When a neutral Ba vacancy in Ba2CaIn2Sb4 (C2/m) (36-atom cell) is calculated with MS1, the average DOS within approximately ±0.4 eV of the Fermi level is 0.193 states/eV per atom.
When Cu3Au-type MnPt<sub>3</sub> is calculated with PBEsol, the lattice parameter along the a axis is 3.873 angstrom. In the lab, it shows a = 3.9 Å (cP4).
When BaNi<sub>3</sub>P<sub>2</sub> (C2/m) is calculated with r2SCAN, the average DOS within approximately ±0.4 eV of the Fermi level is 0.645 states/eV per atom.
We ran HSE06 on SrPd2Bi (R-3m) (remark: doubtful) and found that its average DOS within approximately ±0.4 eV of the Fermi level is 0.360 states/eV per atom.
When the (001) surface of CdTe (Pnma) (7.7 Å film) is calculated with HSE06 (remark: doubtful: the cells may differ in a second way, such as a distortion that only some of them made, so their differences needn't come from the stated change), the calculated E<sub>gap</sub> is 2.2 eV. As measured, bulk CdTe (phase not stated) has a band gap of 1.5 eV (unstressed).
We ran HSE06 on the (010) surface of MgPdF4 (Cmmm) (6.7 Å film) (remark: doubtful: it includes the strain energy of another functional's geometry) and found that its surface energy σ is 0.4 J m⁻².
When S substituting for Te (next to 1 Ga and 2 In) in InGa7Te2Se6 (P1) (1 in 4) is calculated with r²SCAN+D3(BJ) (remark: doubtful: it includes the strain energy of another functional's geometry), the ΔE<sub>sub</sub> is -1.0 eV.
When C<sub>4</sub>Mo<sub>2</sub>TaW (P3m1) is calculated with r2SCAN, the lattice parameter along the a axis is 2.940 angstrom and the cell length c is 11.36 angstrom.
We ran GAM on Sb substituting for Se in MgCdSe2 (P-4m2) (1 in 16) and found that its total magnetization of the cell is 1 Bohr magnetons and its largest atomic spin magnetic moment is 0.228 Bohr magnetons.
We ran SevenNet-l3i5 (machine-learned potential) on the Bi<sub>Cu</sub> defect in rhombohedral CuLaO<sub>3</sub> (1/8 substitution) and found that its ΔE<sub>sub</sub> is -0.4 eV.
When a neutral Ru-on-Mn antisite in MnRuFeAl (R3m) (32-atom cell, from the pure elements) is calculated with HSE06 (remark: doubtful: it includes the strain energy of another functional's geometry), the energy of formation is 0.2 eV.
We ran r2SCAN on the Va<sub>H</sub><sup>0</sup> defect in a sheet of BrH<sub>3</sub>O (35-atom supercell, referenced to the pure elements) and found that its energy of formation is 2.2 eV.